- Al₂NaS₃I (space group Cm), -2.25% biaxial strain parallel to (001): HSE calculated minimum direct energy gap 3.542 eV